## AlN in P63mc, Sn on Al's site at the threading mixed (a+c) dislocation, Burgers vector b = 1/3⟨11-23⟩, ξ ∥ [0001], glide plane (1-100), most stable core structure found, defect spacing of 10.0 Å along the dislocation line
DFT-r2SCAN results
dNN(Sn) at the dislocation core, q = -1: 2.16 Å
q_Löwdin(Sn) at the dislocation core, defect charge q = -1: 1.03 e
distance from the dislocation core center to the most stable site, q = -1: 3.7 Å
excess Voronoi volume, in the undecorated dislocation core, of the lowest-energy site for defect charge -1: 15.1 %

## an extra Sn atom in hydrogenated amorphous silicon, with 10% H, charge +2, mean over cells' lowest sites
DFT-r2SCAN results
remark: this method missed its lab check; a learned potential made the glass
shortest interatomic distance from Sn: 2.61 Å